Formula & System & Theory & Remark & Result \\
\hline
clean (110) surface of tungsten & reaction [C7H5O]* + Hf(NMe2)4 → NMe2* + [C7H5O]Hf(NMe2)3* (Hf(NMe2)4 = tetrakis(dimethylamido)hafnium) at a full inhibitor layer of benzaldehyde (bound by benzaldehyde → C7H5O* + ½ H2; 2.0 per nm²), 1.48 nm² cell & r²SCAN+rVV10 & not checked against measurements & reaction energy to the adsorbed products, relative to the separated reactants -1.16 eV \\
SiH$_{2}$OH* dissociation into SiH$_{2}$* and OH* on Mo(110) & - & optB88-vdW//rev-vdW-DF2 & not checked against measurements & surface reaction energy ΔE, each adsorbate in its own cell -0.37 eV \\
clean (0001) surface of ruthenium & reaction MoO2Cl2 → MoO2Cl* + Cl* at a full inhibitor layer of ethanol (bound by EtOH → C2H5O* + ½ H2; 5.7 per nm²), less one molecule per cell,, 1.57 nm² cell & r²SCAN+rVV10 & not checked against measurements; the inhibitors move aside, over an unknown barrier & reaction energy to the adsorbed products, relative to the separated reactants -3.18 eV \\
bond-breaking step that turns adsorbed AlF$_{2}$I into adsorbed AlFI plus fluorine adatom on Al/Co-terminated CoAl(110) & - & r²SCAN+rVV10//rev-vdW-DF2 & this method puts whole depositions too far uphill; a pose with a barely broken bond is lower; a bond is so stretched that an adsorbate may be little more than its pieces; the slab's lower magnetic state isn't used & surface reaction energy ΔE, each adsorbate in its own cell -0.61 eV \\
*SiCl$_{2}$I → *SiClI + *Cl on t-MoSi$_{2}$(112) (tetragonal phase, Si-terminated) & - & rev-vdW-DF2 & not checked against measurements & surface reaction energy ΔE, each adsorbate in its own cell -0.39 eV \\
I ligand loss on Al/Sc-terminated Al$_{3}$Sc(111) (Al(CH$_{3}$CH(CH$_{2}$)CH$_{3}$)I2* → Al(CH$_{3}$CH(CH$_{2}$)CH$_{3}$)I* + I*) & - & optB88-vdW//rev-vdW-DF2 & this method puts whole depositions too far uphill & surface reaction energy ΔE, each adsorbate in its own cell -0.11 eV \\
reaction Ru(chd)(CO)2* → Ru(chd)(CO)* + CO* on Ru/Si-terminated CsCl-type RuSi(110) & chd: 1,3-cyclohexadiene & rev-vdW-DF2 & this method puts whole depositions too far uphill & surface reaction energy ΔE, each adsorbate in its own cell -0.38 eV \\
elementary step CH$_{3}$N(CH$_{2}$)NH$_{2}$* + * → CH$_{3}$N(CH)NH$_{2}$* + H* on Rh(111) & - & optB88-vdW//rev-vdW-DF2 & not checked against measurements & surface reaction energy ΔE, each adsorbate in its own cell 0.04 eV \\
elementary step AlH$_{3}$Cl* + * → AlH$_{3}$* + Cl* on Ir(111) & - & rev-vdW-DF2 & this method puts whole depositions too far uphill; a bond is so stretched that an adsorbate may be little more than its pieces & surface reaction energy ΔE, each adsorbate in its own cell 1.01 eV \\
CH$_{3}$NH$_{2}$* dissociation into CH$_{3}$* and NH$_{2}$* on Cu(111) & - & rev-vdW-DF2 & not checked against measurements & surface reaction energy ΔE, each adsorbate in its own cell 0.69 eV \\
the reaction SiH3CH2CHCH2* → SiH2CH2CHCH2* + H* on Si-terminated CoSi2(111) & - & rev-vdW-DF2 & not checked against measurements & surface reaction energy ΔE, each adsorbate in its own cell -1.02 eV \\
clean NiO(100) slab & etch step Br2(g) → 2 Br (each on 1 Ni) (Br2 breaking its Br-Br bond), 1.38 nm² cell & RPBE//r²SCAN+rVV10 & not checked against measurements; a structure isn't fully relaxed; its electronic state is in doubt; no Hubbard U & reaction energy relative to the separated reactants -0.93 eV \\
SiO$_{2}$(101) (α-cristobalite, NH$_{2}$ coverage 4.9 nm⁻²) & reaction N-H* + MoCl5 → N-MoCl4* + HCl, 1.63 nm² cell & HSE06-D3(BJ)//r²SCAN+rVV10 & not checked against measurements; the adsorbed by-product has given its proton to another atom; the slab has a lower form; the surface is metastable, as it has a lower form & reaction energy to the adsorbed products, relative to the separated reactants -1.55 eV; E$_{des}$ of the gaseous product 0.87 eV \\
I transfer from adsorbed SiI$_{2}$N(C(CH$_{3}$)(NCH(CH$_{3}$)$_{2}$))(CH(CH$_{3}$)$_{2}$) to the Co/Si-terminated CoSi(100) surface (forming SiIN(C(CH$_{3}$)(NCH(CH$_{3}$)$_{2}$))(CH(CH$_{3}$)$_{2}$)* and I*) & - & rev-vdW-DF2 & not checked against measurements & surface reaction energy ΔE, each adsorbate in its own cell -0.56 eV \\
the reaction SiF4* → SiF3* + F* on Si-terminated tetragonal WSi2(112) & - & optB88-vdW//rev-vdW-DF2 & not checked against measurements & surface reaction energy ΔE, each adsorbate in its own cell -1.05 eV \\
amorphous HfO$_{2}$ surface with an OH density of 6.7 nm⁻² & reaction HCOOH → O2CH* + H* (by O-H scission), 1.19 nm² cell & HSE06-D3(BJ)//r²SCAN+rVV10 & not checked against measurements; one patch of a glass that a learned potential made; other bonds change too & reaction energy to the adsorbed products, relative to the separated reactants -1.41 eV \\